First-principles data

TaMo3O8 (R-3, No. 148)
functional: r2SCAN
density of states within about 0.4 eV of the Fermi energy: 0.254 states/eV per atom
spin polarisation near the Fermi level: 99.30 %